We ran r²SCAN on Zr2ZnSb (P21/m) and found that its ε″ (interband, 0.5 eV) is 29, its ε″ (interband, 0.75 eV) is 27, its ε″ (interband, 1 eV) is 22, its ε″ (interband, 1.25 eV) is 21, its ε″ (interband, 1.5 eV) is 19 and its ε″ (interband, 2 eV) is 15.